DFT results

The reaction Mo(cht)(CO)3 → Mo(cht)(CO)2* + CO* (Mo(cht)(CO)3 = tricarbonyl(cycloheptatriene)molybdenum) at a full inhibitor layer of trimethoxy(propyl)silane (bound by Si(nPr)(OMe)3 → SiC5H13O2* + CH3O*; 1.7 per nm²) on pristine TiN(100) (1.78 nm² periodic slab model) was studied in r2SCAN+rVV10, where its Bader partial charge on the reacting Ti atom in the transition-state structure equals 1.83 e, its Bader partial charge on the reacting Mo atom in the transition-state structure equals 1.34 e and its Bader partial charge on the reacting C atom in the transition-state structure equals 0.88 e.